With r2SCAN+D3(BJ), we obtain for VMo3S2Se6 (P3m1) a largest on-site spin moment of 1.061 μB.
Calculations on BaSr2NiO4 (C2/c) (at 2.5 gigapascals) with HSE06 yield a largest on-site spin moment of 1.500 μB.
With r2SCAN, we obtain for Mg2Sc2MoWO8 (C2/m) (+1.5% uniaxial strain along [010], other dimensions held) (remark: not the ground state) a largest on-site spin moment of 1.591 μB, an E(ε) − E(0) of 2.413 meV atom⁻¹ and a uniaxial stress (tension positive) of 4.389 GPa.
With HSE06, we obtain for MnBeZn2O4 (I-42m) (-2.4% strain applied along the [110] axis) a largest on-site spin moment of 4.239 μB, an E(ε) − E(0) of 2.952 meV atom⁻¹ and a uniaxial stress (tension positive) of -3.684 GPa.
With OFR2, we obtain for In2MnZnF6 (Fm-3m) a largest on-site spin moment of 4.557 μB.
Calculations on CuCd2As2O8 (P-1) with TPSSh yield a largest on-site spin moment of 0.684 μB.
With HSE06, we obtain for Na3CrMo2O6 (C2/m) (remark: not the ground state) a largest on-site spin moment of 2.530 μB.
Calculations on Na3CrH6 (R-3) with PBEsol yield a largest on-site spin moment of 2.192 μB.
Calculations on NaLi2MoF6 (R-3) (+1.5% uniaxial strain along [0001]) with LDA yield a largest on-site spin moment of 2.498 μB.
With HSE06, we obtain for K2MnCl5Br (I4mm) a largest on-site spin moment of 3.280 μB.
With r2SCAN, we obtain for Na2CoSnO4 (P2/m) a largest on-site spin moment of 2.633 μB.
With PBEsol, we obtain for FeAuF6 (R-3) (+1.6% (10-10) biaxial strain, out-of-plane dimension fixed) a largest on-site spin moment of 3.464 μB, an E(ε) − E(0) of 1.308 meV atom⁻¹ and a mean in-plane stress (negative in compression) of 0.871 GPa.
With optB88-vdW+U, we obtain for CrAlS3 (Cmc21) a largest on-site spin moment of 3.074 μB.
Calculations on NiPtBr6 (R-3) with PBEsol (remark: not the ground state) yield a largest on-site spin moment of 1.172 μB.
Calculations on CrSnO2 (P63/mmc) (+1.5% (11-20) biaxial strain) with PBEsol+SOC yield a largest on-site spin moment of 2.837 μB and a maximum magnitude of the site-projected orbital moment of 0.037 μB.
Calculations on MgVO2 (C2/m) (+1% strain applied along the [100] axis) with MGGAC yield a largest on-site spin moment of 2.544 μB.
Calculations on MoIn2SbO8 (Cmmm) with M06-SX (remark: not the ground state) yield a largest on-site spin moment of 0.905 μB.
With HSE06, we obtain for LiOsCl6 (P-1) a largest on-site spin moment of 2.102 μB.
Calculations on BaSrCo3O5 (Amm2) with PBEsol (remark: doubtful) yield a largest on-site spin moment of 1.343 μB.
With LDA, we obtain for MnZnSe2 (P-4m2) a largest on-site spin moment of 3.812 μB.
With TM, we obtain for Ag2FeSiS4 (Fmm2) a largest on-site spin moment of 3.149 μB.
Calculations on RbVBr3 (P63/mmc) with PBEsol+SOC (remark: not the ground state) yield a largest on-site spin moment of 2.609 μB and a maximum magnitude of the site-projected orbital moment of 0.008 μB. As measured, RbVBr3 (P63/mmc) has an ordered moment of 1.53 μB (for V, neutron diffraction).
With LDA, we obtain for LiRuF6 (P312) a largest on-site spin moment of 2.009 μB.
With r2SCANh, we obtain for ErAlO3 (R-3c) a largest on-site spin moment of 2.963 μB.